| Formula | Space group | Case | Functional | Remark | Work function [eV] | measured |
|---|---|---|---|---|---|---|
| CsNaPtAs2 | Cmcm | (100) face, 10.2 Å film | DFT-PBEsol | - | 1.94 | - |
| UCoP2 | P4/nmm | (100) face, 3.7 Å film | DFT-PBEsol | - | 4.39 | - |
| MgLa2Cu2 | P4/mbm | (101) surface, 3.5 Å film | DFT-HSE06 | - | 2.92 | - |
| Ta6Nb | - | (100) film, about 10 Å thick ({210} on the underlying cubic axes), with Hf for the outermost Ta | DFT-HSE06 | - | 3.70 | - |
| SrCaAu2Ga2 | P-3m1 | (11-20) surface, 9.1 Å film | r²SCAN+SOC | - | 3.31 | - |
| CaMgPd | - | film with its surfaces parallel to the (100) planes, about 14 Å thick, with Sn for the outermost Mg | DFT-r2SCAN | - | 3.99 | - |
| SrAu2Ag2 | I4/mmm | (100) face, 4.1 Å film | vdW-DF3-opt2 | - | 4.01 | - |
| Ta3Mo | - | (001) film, about 11 Å thick ({332} on the underlying cubic axes), with Hf for the outermost Ta | HISS | - | 3.52 | - |
| cubic ZrPt3 | - | (111) face, 9.2 Å film | optB86b-vdW | - | 5.25 | - |
| Cu2O | P43212 | (101) face, 3.5 Å film | DFT-r2SCAN | - | 4.91 | Cu2O (cuprite, Pn-3m): work function = 5.2 eV |
| YHfP2 | R-3m | (11-20) surface, 5.7 Å film | DFT-HSE06 | - | 3.79 | - |
| YSn3 | - | film with its surfaces parallel to the (111) planes, about 11 Å thick | rev-vdW-DF2 | - | 4.07 | - |
| CaY5Se6 | C2/m | (010) face, 12.1 Å film | DFT-PBEsol | - | 2.93 | - |
| Mo2ReSSe5 | Cm | 2D slab, 1 layer | optB88-vdW | doubtful | 4.25 | - |
| Ru5RhPt2 | P3m1 | (11-20) face, 6.8 Å film | DFT-r2SCAN | - | 4.64 | - |
| Ca2RhAl3 | P63/mmc | (10-10) face, 9.6 Å film | DFT-HSE06 | - | 2.92 | - |